Computed values

Task: estimate the r2SCAN result for HfCo₂Si₂ [I4/mmm, No. 139] (remark: metallic, and in good metals electrons carry most of the heat).
Answer: electronic thermal conductivity from the Wiedemann–Franz law at 300 K 60 W m-1 K-1, bulk-to-shear modulus ratio 1.68, longitudinal wave velocity 6.44 km/s, shear sound velocity 3.71 km/s, Debye sound velocity vD 4.12 km/s, Debye temp. 520 K and minimum phonon thermal conductivity 1.4 W m-1 K-1

Q: What does r2SCAN give for WMo [P4/nmm] (remark: metallic, and in good metals electrons carry most of the heat)?
A: The electronic thermal conductivity from the Wiedemann–Franz law at 300 K is 120 W m-1 K-1, the bulk-to-shear modulus ratio is 2.08, the longitudinal wave velocity is 5.76 km/s, the shear sound velocity is 3.12 km/s, the Debye sound velocity vD is 3.48 km/s, the Debye temp. is 413 K and the minimum phonon thermal conductivity is 1.1 W m-1 K-1.

Q: What does r2SCAN give for LaScPt₂Zn [I4̄m2, No. 119] (remark: metallic, and in good metals electrons carry most of the heat)?
A: The electronic thermal conductivity from the Wiedemann–Franz law at 300 K is 15 W m-1 K-1, the bulk-to-shear modulus ratio is 6.16, the longitudinal wave velocity is 3.60 km/s, the shear sound velocity is 1.31 km/s, the Debye sound velocity vD is 1.49 km/s, the Debye temp. is 162 K and the minimum phonon thermal conductivity is 0.46 W m-1 K-1.

Q: What does r2SCAN give for NbRhIr₂ [P4/mmm, No. 123] (remark: metallic, and in good metals electrons carry most of the heat)?
A: The electronic thermal conductivity from the Wiedemann–Franz law at 300 K is 92 W m-1 K-1, the bulk-to-shear modulus ratio is 1.59, the longitudinal wave velocity is 5.96 km/s, the shear sound velocity is 3.49 km/s, the Debye sound velocity vD is 3.87 km/s, the Debye temp. is 470 K and the minimum phonon thermal conductivity is 1.2 W m-1 K-1.

Q: What does r2SCAN give for TaPtCu₄ [F4̄3m, No. 216] (remark: metallic, and in good metals electrons carry most of the heat)?
A: The electronic thermal conductivity from the Wiedemann–Franz law at 300 K is 15 W m-1 K-1, the bulk-to-shear modulus ratio is 2.22, the longitudinal wave velocity is 5.07 km/s, the shear sound velocity is 2.69 km/s, the Debye sound velocity vD is 3.01 km/s, the Debye temp. is 383 K and the minimum phonon thermal conductivity is 1.1 W m-1 K-1.

Task: estimate the r2SCAN result for WSi [P2₁3, No. 198] (remark: metallic, and in good metals electrons carry most of the heat).
Answer: electronic thermal conductivity from the Wiedemann–Franz law at 300 K 8.9 W m-1 K-1, bulk-to-shear modulus ratio 1.75, longitudinal wave velocity 5.98 km/s, shear sound velocity 3.41 km/s, Debye sound velocity vD 3.79 km/s, Debye temp. 464 K and minimum phonon thermal conductivity 1.2 W m-1 K-1

Q: What does r2SCAN give for NbRhIrPt [Pmmm, No. 47] (remark: metallic, and in good metals electrons carry most of the heat)?
A: The electronic thermal conductivity from the Wiedemann–Franz law at 300 K is 42 W m-1 K-1, the bulk-to-shear modulus ratio is 1.87, the longitudinal wave velocity is 5.60 km/s, the shear sound velocity is 3.13 km/s, the Debye sound velocity vD is 3.49 km/s, the Debye temp. is 422 K and the minimum phonon thermal conductivity is 1.1 W m-1 K-1.

Q: What does r2SCAN give for TiNb₃C₂P₂ [P3m1, No. 156] (remark: metallic, and in good metals electrons carry most of the heat)?
A: The electronic thermal conductivity from the Wiedemann–Franz law at 300 K is 42 W m-1 K-1, the bulk-to-shear modulus ratio is 1.48, the longitudinal wave velocity is 8.16 km/s, the shear sound velocity is 4.86 km/s, the Debye sound velocity vD is 5.38 km/s, the Debye temp. is 675 K and the minimum phonon thermal conductivity is 1.8 W m-1 K-1.

Task: estimate the r2SCAN result for Y₂RuPd [P4/mmm, No. 123] (remark: metallic, and in good metals electrons carry most of the heat).
Answer: electronic thermal conductivity from the Wiedemann–Franz law at 300 K 67 W m-1 K-1, bulk-to-shear modulus ratio 2.36, longitudinal wave velocity 4.62 km/s, shear sound velocity 2.40 km/s, Debye sound velocity vD 2.69 km/s, Debye temp. 293 K and minimum phonon thermal conductivity 0.70 W m-1 K-1

Q: What does r2SCAN give for Sc₃Ir₂PdSn₃ [P6̄2m, No. 189] (remark: metallic, and in good metals electrons carry most of the heat)?
A: The electronic thermal conductivity from the Wiedemann–Franz law at 300 K is 15 W m-1 K-1, the bulk-to-shear modulus ratio is 2.04, the longitudinal wave velocity is 4.80 km/s, the shear sound velocity is 2.61 km/s, the Debye sound velocity vD is 2.91 km/s, the Debye temp. is 327 K and the minimum phonon thermal conductivity is 0.79 W m-1 K-1.

Q: What does r2SCAN give for CaNiCuP₂ [I4̄m2, No. 119] (remark: metallic, and in good metals electrons carry most of the heat)?
A: The electronic thermal conductivity from the Wiedemann–Franz law at 300 K is 54 W m-1 K-1, the bulk-to-shear modulus ratio is 1.57, the longitudinal wave velocity is 6.50 km/s, the shear sound velocity is 3.81 km/s, the Debye sound velocity vD is 4.23 km/s, the Debye temp. is 515 K and the minimum phonon thermal conductivity is 1.3 W m-1 K-1.

Q: What does r2SCAN give for MgPd₆Bi [P4/mmm, No. 123] (remark: metallic, and in good metals electrons carry most of the heat)?
A: The electronic thermal conductivity from the Wiedemann–Franz law at 300 K is 39 W m-1 K-1, the bulk-to-shear modulus ratio is 3.36, the longitudinal wave velocity is 4.26 km/s, the shear sound velocity is 1.97 km/s, the Debye sound velocity vD is 2.22 km/s, the Debye temp. is 261 K and the minimum phonon thermal conductivity is 0.71 W m-1 K-1.

Task: estimate the r2SCAN+rVV10 result for NaCl-type ScBi (remark: metallic, and in good metals electrons carry most of the heat).
Answer: κe at 300 K (Wiedemann–Franz, r2SCAN) 37 W m-1 K-1, bulk-to-shear modulus ratio 1.76, longitudinal wave velocity 3.84 km/s, shear sound velocity 2.18 km/s, Debye sound velocity vD 2.43 km/s, Debye temp. 242 K and minimum phonon thermal conductivity 0.51 W m-1 K-1

Task: estimate the r2SCAN result for Sc₂TiAlC [P4/mmm, No. 123] (remark: metallic, and in good metals electrons carry most of the heat).
Answer: electronic thermal conductivity from the Wiedemann–Franz law at 300 K 25 W m-1 K-1, bulk-to-shear modulus ratio 1.21, longitudinal wave velocity 8.55 km/s, shear sound velocity 5.36 km/s, Debye sound velocity vD 5.91 km/s, Debye temp. 686 K and minimum phonon thermal conductivity 1.6 W m-1 K-1

Q: What does r2SCAN give for Sc₂HfIr₂ [P3̄m1, No. 164] (remark: metallic, and in good metals electrons carry most of the heat)?
A: The electronic thermal conductivity from the Wiedemann–Franz law at 300 K is 46 W m-1 K-1, the bulk-to-shear modulus ratio is 2.55, the longitudinal wave velocity is 4.46 km/s, the shear sound velocity is 2.26 km/s, the Debye sound velocity vD is 2.53 km/s, the Debye temp. is 279 K and the minimum phonon thermal conductivity is 0.68 W m-1 K-1.

Task: estimate the r2SCAN result for HfRuGa5 [P4/mmm] (remark: metallic, and in good metals electrons carry most of the heat).
Answer: electronic thermal conductivity from the Wiedemann–Franz law at 300 K 30 W m-1 K-1, bulk-to-shear modulus ratio 2.47, longitudinal wave velocity 4.60 km/s, shear sound velocity 2.36 km/s, Debye sound velocity vD 2.64 km/s, Debye temp. 308 K and minimum phonon thermal conductivity 0.79 W m-1 K-1